| crystal | symmetry | case | theory | remark | result |
|---|---|---|---|---|---|
| wurtzite AlN | P63mc | interstitial Ti | HSE06 | a lower state may be missing; less sure for a partly filled d or f shell; the host's gap may be too narrow; this method missed its lab check | charge-state transition level (4+/3+) referenced to the VBM 0.78 eV; charge-state transition level (4+/3+) under the CBM 4.82 eV; charge-state transition level (3+/2+) referenced to the VBM 2.23 eV; charge-state transition level (3+/2+) under the CBM 3.37 eV; charge-state transition level (2+/+) referenced to the VBM 3.71 eV; charge-state transition level (2+/+) under the CBM 1.89 eV |
| monoclinic HfO2 | - | Ti_i defect | r2SCAN with HSE06 band edges | a lower state may be missing; less sure for a partly filled d or f shell; the host's gap may be too narrow | charge-state transition level (-/2-) referenced to the VBM 5.33 eV; charge-state transition level (-/2-) under the CBM 0.35 eV |
| monoclinic Ga2O3 | - | Br_O defect, 4i Wyckoff site, 3 Ga neighbours, mean distance 1.91 Å | DD-RSH-CAM + a hydrogenic model with r2SCAN's band mass | the host's gap may be too wide; this method missed its lab check | charge-state transition level (+/0) referenced to the VBM 5.71 eV; charge-state transition level (+/0) under the CBM 0.03 eV |
| ruthenium atom replacing sulfur in a free-standing 2H-MoS2 monolayer | - | - | r2SCAN+rVV10 | such values missed their lab check | charge-state transition level (+/0) referenced to the VBM 0.23 eV; charge-state transition level (+/0) under the CBM 1.54 eV; CTL (+1/0) w.r.t. vacuum -5.93 eV; charge-state transition level (0/-) referenced to the VBM 1.86 eV; charge-state transition level (0/-) under the CBM -0.09 eV; CTL (0/-1) w.r.t. vacuum -4.30 eV |
| β-N4Si3 | - | Si_i defect, μ_tot(q = +2) = 0 μB, μ_tot(q = +1) = 1 μB | HSE06 | - | charge-state transition level (2+/+) referenced to the VBM 2.20 eV; charge-state transition level (2+/+) under the CBM 3.57 eV |
| an adatom of Cl on free-standing monolayer SnS (puckered) | - | - | rev-vdW-DF2 | one charge is never the lowest in HSE06 (negative U); its spin or shape changed in this method; such values missed their lab check | charge-state transition level (+/0) referenced to the VBM 0.42 eV; charge-state transition level (+/0) under the CBM 1.09 eV; CTL (+1/0) w.r.t. vacuum -4.37 eV |
| anatase TiO2 | I41/amd | S on O's site | DD-RSH-CAM | an unsure finite-size correction | charge-state transition level (6+/0) referenced to the VBM 3.09 eV; charge-state transition level (6+/0) under the CBM 1.57 eV |
| zircon-type O4SiZr | - | P_Zr defect | r2SCAN with HSE06 band edges | the host's gap may be too narrow; this method missed its lab check | charge-state transition level (+/-) referenced to the VBM 2.70 eV; charge-state transition level (+/-) under the CBM 3.75 eV |